*MoO₂Br₂ → *MoO₂Br + *Br on Mo(110) predosed with boron to 23.2 atoms nm⁻², 1.12 nm² surface supercell by RPBE//rev-vdW-DF2 (remark: the reactant is unbound in this method, so this means little) → activation energy from the adsorbed reactant 0.45 eV
reaction Me-amd* → CH3NC(CH3)NCH2* + H* on Ru(10-15), Me-amd: N,N'-dimethylacetamidinate by optB88-vdW//rev-vdW-DF2 (remark: the same calculation in rev-vdW-DF2 missed its lab check) → activation energy from the adsorbed reactant 0.77 eV
N₂H₄(ads) → NH₂NH(ads) + H(ads) on Rh(111) at a NH precoverage of 7.9 nm⁻², 1.01 nm² surface supercell by rev-vdW-DF2 (remark: this method missed its lab check on clean surfaces' barriers; the layer rearranges into a higher form than its reference, and a lower one may exist) → activation energy from the adsorbed reactant 1.23 eV, Ea of the reverse step, with the products adsorbed apart as the reference 0.50 eV, transition-state energy referenced to the vapor-phase reactant 0.69 eV, transition-state destabilisation relative to the clean surface, both energies referenced to the gas (positive = less stable) 1.42 eV
bond scission of adsorbed Zn(C₂H₅)Cl that gives Zn(C₂H₅)* and Cl* on iridium (111) by optB88-vdW//rev-vdW-DF2 (remark: the same calculation in rev-vdW-DF2 missed its lab check; a bond is so stretched that an adsorbate may be little more than its pieces) → activation energy from the adsorbed reactant 0.06 eV